Calculated properties

Compound; System; Theory; Remark; Electric displacement field in the film's middle [μC/cm²]
tetragonal P4mm PbTiO3 (001) grown on a SrO-terminated SrRuO3(001) bottom electrode and capped with a Pd(001) top electrode, in short circuit; 17 cation planes thick, ending in TiO2, cubic perovskite SrRuO3 and fcc Pd strained to fit the film, abrupt single-domain model, polarized toward the top interface; r2SCAN+rVV10; "not checked against measurements; sensitive to spin; a band edge is near the Fermi level in r2SCAN+rVV10, so carriers may spill into the film"; 40.7